DFT results

With HSE06 ΔSCF on r2SCAN+rVV10 geometries, we obtain for a C atom (in C6H16N2Ti; bonded to 3 H and N; 2.2 Å above the adsorbate-free surface's top heavy atom) of the adsorbed product of the step O-H* + O-Ti(NEtMe)3* → (O)2Ti(NEtMe)2* + HNEtMe (earlier: Ti(NEtMe)4 binds at O-H and loses NEtMe as HNEtMe) on hydroxylated anatase TiO2 (001) facet with 4.7 singly coordinated OH groups per nm² (θ = 0.78 nm⁻²) (remark: not checked against measurements; the real surface's full reconstruction is left out; the product may have lower forms) a core-level C 1s binding-energy shift (relative to C bonded to 3 H and N in gaseous Ti(NEtMe)4, a mean over 4 such atoms) of -0.18 eV.
Calculations on indium at a substitutional site (InC) in cubic diamond (carbon) (charge 0, spin 1/2, about C3v symmetry, nucleus: C with 3 C at 1.49 Å and 1 In at 1.95 Å, with the most spin) with DFT-HSE06 yield a ¹³C Fermi contact term a of 61.8 MHz, an axial component b of the carbon-13 hyperfine tensor (A∥ = a + 2b) of 53.4 MHz, a Voronoi spin population of the atom of 0.434 electrons, an integrated s spin density inside the atomic PAW sphere of 0.018 electrons and an integrated p spin density inside the atomic PAW sphere of 0.289 electrons.
With DFT (LDA), we obtain for Sc-doped wurtzite ZnO with Sc on 8.33% of cation sites and charge-compensating vacancies on 4.17% of cation sites (stress-free, Zn42Sc4O48 SQS supercell, one configuration) a lattice parameter a of 3.226 angstrom and a lattice parameter c of 5.077 angstrom.
With HSE06 on r2SCAN geometries, we obtain for an In atom (bonded to 5 O; 3.59 Å from the defect) at an O vacancy holding two H (charge 0; as two H on metals; the missing O was bonded to 1 In and 3 Zn; nearest metals Zn at 1.9 Å, Zn at 2.0 Å, In at 2.1 Å, Zn at 2.7 Å and Zn at 2.9 Å) in amorphous ternary oxide containing indium and zinc in a mole ratio of 1 to 2 (remark: such values missed their lab check, which had only other elements; a learned potential made the glass) a ¹¹⁵In quadrupole coupling C_Q (eQV_zz/h) of 207 MHz.